{"formula": "OH-terminated amorphous Ta2O5 (4.7 OH nm⁻²)", "case": "reaction O-H* + Ru(EtCp)2 → O-Ru(EtCp)* + EtCpH (Ru(EtCp)2 = bis(ethylcyclopentadienyl)ruthenium) at a full inhibitor layer of butanethiol (bound by BuSH + OH* → C4H9S* + H2O; 3.1 per nm²), less one molecule per cell,, surface cell area 1.27 nm²", "xc": "r2SCAN+rVV10", "remark": "not checked against measurements; one patch of a glass that a learned potential made; the slab has a lower form", "adsorbed-product state energy with respect to the isolated reactants [eV]": -0.23, "reaction energy from the separated reactants to the separated products [eV]": 1.04}
{"formula": "O-transfer step from adsorbed CCO to the Mo(110) surface, CCO* → C2* + O*", "xc": "RPBE//rev-vdW-DF2", "remark": "not checked against measurements", "ΔE_rxn (species adsorbed separately) [eV]": -1.98}
{"formula": "reaction Ru(C2H5)Cp(CO)2* → Ru(C2H5)Cp(CO)* + CO* on Ru(10-11)", "xc": "rev-vdW-DF2", "remark": "this method puts whole depositions too far uphill; a bond is so stretched that an adsorbate may be little more than its pieces", "ΔE_rxn (species adsorbed separately) [eV]": -1.44}
{"formula": "OH-terminated amorphous SiO2 (4.1 OH nm⁻²)", "case": "reaction EtOH → OEt* + H* (by O-H scission, opening one of the surface's Si-O bonds; EtOH = ethanol), surface cell area 1.45 nm²", "xc": "r2SCAN+rVV10", "remark": "not checked against measurements; one patch of a glass that a learned potential made; the slab has a lower form", "adsorbed-product state energy with respect to the isolated reactants [eV]": -0.85}
{"formula": "Al/Rh-terminated RhAl(110): Al(Me-amd)I2* -> AlI2* + Me-amd*", "case": "Me-amd: N,N'-dimethylacetamidinate", "xc": "optB88-vdW//rev-vdW-DF2", "remark": "this method puts whole depositions too far uphill; a bond is so stretched that an adsorbate may be little more than its pieces; a pose with a barely broken bond is lower", "ΔE_rxn (species adsorbed separately) [eV]": 1.10}
{"formula": "the reaction Mo(CO)2* → Mo(CO)* + CO* on Mo/N-terminated β-Mo2N(001)", "xc": "r2SCAN+rVV10//rev-vdW-DF2", "remark": "this method puts whole depositions too far uphill; the surface itself rearranges", "ΔE_rxn (species adsorbed separately) [eV]": 0.93}
{"formula": "the reaction CH2CHCH* → CHCHCH* + H* on Al/Ni-terminated NiAl(110)", "xc": "RPBE//rev-vdW-DF2", "remark": "not checked against measurements", "ΔE_rxn (species adsorbed separately) [eV]": 0.17}
{"formula": "reaction N2* → 2 N* on Si-terminated hexagonal MoSi2(10-11)", "xc": "rev-vdW-DF2", "remark": "not checked against measurements; the surface itself rearranges", "ΔE_rxn (species adsorbed separately) [eV]": -0.85}
{"formula": "hydrogenated amorphous SiCN with 21 atomic percent hydrogen (simulated as Si46N32C26H28)", "case": "reaction Si-H + HF → Si-F + H2 of one molecule with one Si-H bond, at one 1.49 Å bond picked as typical, with the attacked Si bonded to H at 1.49, N at 1.80, C at 1.88 and C at 1.96 Å, and the leaving H to 1 Si", "xc": "rev-vdW-DF2 on r2SCAN+rVV10 geometries", "remark": "the same calculation in r2SCAN+rVV10 missed its lab check on reaction energies; the glass is a bond-switching model; this glass's gap and easiest reactions may be those of defects", "reaction energy E_rxn (w.r.t. the isolated molecule and bare glass, by-product outgassed, negative if downhill) [eV]": -1.41}
{"formula": "GaN(0001), with OH on three in four of the top Ga atoms and H2O on the rest", "case": "etch step *Ga + *OH + HCl(g) → *Ga-Cl + H2O(g) (HCl turning OH into H2O), 1.05 nm² cell", "xc": "HSE06-D3(BJ)//r2SCAN+rVV10", "remark": "not checked against measurements; the polar slab has an unscreened field; the surface is metastable, as it has a lower form", "most favorable ΔE_r among the sites examined, with reactants and products both at infinite separation [eV]": -0.72}
{"formula": "W(110) + (2×1)-O(3-fold hollow) at θ = 1/2", "case": "reaction HfCp(NMe2)3 → Hf(C5H5)(NMe2)2* + NMe2* (HfCp(NMe2)3 = (cyclopentadienyl)tris(dimethylamido)hafnium), surface cell area 1.13 nm²", "xc": "rev-vdW-DF2//r2SCAN+rVV10", "remark": "not checked against measurements", "adsorbed-product state energy with respect to the isolated reactants [eV]": -2.01}
{"formula": "the reaction COOH* → CO2* + H* on Ni/Si-terminated NiSi(010) (axes b < a < c)", "xc": "optB88-vdW//rev-vdW-DF2", "remark": "not checked against measurements", "ΔE_rxn (species adsorbed separately) [eV]": -0.55}
{"formula": "the reaction BHCl* → BH* + Cl* on Cu(111)", "xc": "rev-vdW-DF2", "remark": "not checked against measurements", "ΔE_rxn (species adsorbed separately) [eV]": 0.04}
{"formula": "otherwise clean Si(001)-2×1", "case": "reaction Al(CH3)2* → AlCH3* + CH3* (decomposition of an adsorbed fragment; the group's CH3 moves to a surface Si atom that is three or more bonds from its site, and its Al atom bonds to a surface Si atom that is two bonds from its site) at the two atoms of one dimer (Si-Al(CH3)2 and Si-CH3), 2.36 nm² cell", "xc": "HSE06-D3(BJ)//r2SCAN+rVV10", "remark": "not checked against measurements; the surface rearranged as it relaxed", "reaction energy for forming the product at the most favourable site found [eV]": -1.38}
{"formula": "H-covered Si(001)-2×1, with its top two layers of Ge", "case": "reaction H* + H* → H2(g) (recombinative desorption) at the two atoms of one dimer (Ge-H and Ge-H), 2.36 nm² supercell", "xc": "r2SCAN+rVV10", "remark": "not checked against measurements; other bonds change too; the surface rearranged as it relaxed", "ΔE_rxn (separated products) [eV]": 1.43, "ΔE_rxn (adsorbed products, before desorption) [eV]": 1.37, "energy cost of desorbing the gaseous product from the surface [eV]": 0.06}
{"formula": "the reaction cyclo[CCHCHCHCH]* → cyclo[CCCHCHCH]* + H* on Si-terminated C49-TiSi2(021) (axes a < c < b)", "xc": "rev-vdW-DF2", "remark": "not checked against measurements", "ΔE_rxn (species adsorbed separately) [eV]": -0.40}
{"formula": "amorphous HfO2", "case": "reaction Hf-O + CH3OH → Hf-OCH3 + H-O of one molecule with one Hf-O bond, at one 2.4 Å bond picked for a low transition state, with the attacked Hf bonded to 6 O, and the leaving O to 4 Hf at angles of 88°, 122° and 132° to the bond", "xc": "PBE0-D3(BJ) on r2SCAN+rVV10 geometries", "remark": "the same calculation in r2SCAN+rVV10 missed its lab check on reaction energies; a learned potential made the glass; other bonds change too; the search is unsure in glasses with a metal; the attacked bond doesn't fully break", "reaction energy relative to the gas-phase molecule and the pristine glass (negative = exothermic) [eV]": 0.48}
{"formula": "Co native oxide surface model: wurtzite CoO(0001), 5.7 OH/nm², all bridging", "case": "reaction O-H* + HfCl4 → O-HfCl3* + HCl at a full inhibitor layer of butanethiol (bound by BuSH + OH* → C4H9S* + H2O; 5.7 per nm²), less one molecule per cell,, surface cell area 1.40 nm²", "xc": "r2SCAN+rVV10", "remark": "not checked against measurements", "reaction energy from the separated reactants to the separated products [eV]": -0.10}
{"formula": "reaction SiClF2(a) → SiClF(a) + F(a) on RhSi(011) in the MnP structure with Si termination (axes b < a < c)", "xc": "r2SCAN+rVV10//rev-vdW-DF2", "remark": "not checked against measurements", "ΔE_rxn (species adsorbed separately) [eV]": -0.33}
{"formula": "BHOC(CH3)(CHC(CH3)(O))* → acac* + BH* on Rh(211)", "case": "acac: acetylacetonate", "xc": "RPBE//rev-vdW-DF2", "remark": "not checked against measurements; a bond is so stretched that an adsorbate may be little more than its pieces", "ΔE_rxn (species adsorbed separately) [eV]": -0.37}
{"formula": "otherwise bare β2(2×4)-reconstructed GaAs(001) surface", "case": "reaction AsH2* → AsH* + H* (decomposition of an adsorbed fragment; the group's H moves to a surface As atom that is three or more bonds from its site, and its As atom bonds to a surface Ga atom that is two bonds from its site) at a threefold atom at the trench's edge and the dimer atom that it bears (Ga-AsH2 and As-H), 2.55 nm² supercell", "xc": "r2SCAN+rVV10", "remark": "not checked against measurements", "reaction energy ΔE [eV]": 0.55}
{"formula": "the reaction CHCC* → CHC* + C* on Al/Sc-terminated Al3Sc(111)", "xc": "RPBE//rev-vdW-DF2", "remark": "not checked against measurements; an adsorbed atom has sunk below the surface", "ΔE_rxn (species adsorbed separately) [eV]": 0.44}
{"formula": "reaction Ti(CH3CH(CH3)O)2* → Ti(CH3CH(CH3)O)* + CH3CH(CH3)O* on Al-terminated γ-TiAl(110)", "xc": "optB88-vdW//rev-vdW-DF2", "remark": "this method puts whole depositions too far uphill", "ΔE_rxn (species adsorbed separately) [eV]": 0.80}
{"formula": "decomposition of surface-bound N2H4 to 2 surface-bound NH2 fragments on the Ir(111) facet", "xc": "rev-vdW-DF2", "remark": "not checked against measurements", "ΔE_rxn (species adsorbed separately) [eV]": -1.17}
{"formula": "reaction SiH2Cl2* → SiHCl2* + H* on Si-terminated ZrSi2(021) (axes c < a < b)", "xc": "r2SCAN+rVV10//rev-vdW-DF2", "remark": "not checked against measurements", "ΔE_rxn (species adsorbed separately) [eV]": -1.39}
{"formula": "the reaction TaNI2* → TaNI* + I* on N-terminated ε-TaN(10-11)", "xc": "r2SCAN+rVV10//rev-vdW-DF2", "remark": "this method puts whole depositions too far uphill", "ΔE_rxn (species adsorbed separately) [eV]": -0.11}
{"formula": "the reaction Pt(MeCp)* → Pt(cyclo[C(CH2)CHCHCHCH])* + H* on Si-terminated PtSi(011) (axes b < a < c)", "xc": "optB88-vdW//rev-vdW-DF2", "remark": "this method puts whole depositions too far uphill", "ΔE_rxn (species adsorbed separately) [eV]": -0.83}
{"formula": "BH3* + Cl* → BH2* + HCl* on Ni(111)", "xc": "optB88-vdW//rev-vdW-DF2", "remark": "not checked against measurements", "ΔE_rxn (species adsorbed separately) [eV]": 1.57}
{"formula": "Ir(CH2CHCH)(ads) → Ir(ads) + CH2CHCH(ads) on IrSi(011) (Si termination, axis order b < a < c)", "xc": "rev-vdW-DF2", "remark": "this method puts whole depositions too far uphill", "ΔE_rxn (species adsorbed separately) [eV]": 0.34}
{"formula": "the reaction Al(N(CH3)2)(EtCp)* → Al(EtCp)* + N(CH3)2* on Al-terminated RuAl(100)", "xc": "rev-vdW-DF2", "remark": "this method puts whole depositions too far uphill", "ΔE_rxn (species adsorbed separately) [eV]": 0.90}
{"formula": "a-Si3N4 surface bearing 4.3 NH2 groups and 4.3 NH groups per nm²", "case": "reaction RuCpEt(CO)2 → Ru(C5H5)Et(CO)* + CO (RuCpEt(CO)2 = dicarbonyl(cyclopentadienyl)(ethyl)ruthenium), surface cell area 1.16 nm²", "xc": "optB88-vdW//r2SCAN+rVV10", "remark": "not checked against measurements; its edge-sharing tetrahedra may be unusually reactive; one patch of a glass that a learned potential made; the slab has a lower form", "adsorbed-product state energy with respect to the isolated reactants [eV]": 0.24, "reaction energy from the separated reactants to the separated products [eV]": 0.59, "reaction energy for desorption of the gaseous product [eV]": 0.35}
{"formula": "SiH3Cl* → SiH3* + Cl* on Co/Si-terminated CoSi2(110)", "xc": "r2SCAN+rVV10//rev-vdW-DF2", "remark": "not checked against measurements", "ΔE_rxn (species adsorbed separately) [eV]": -1.18}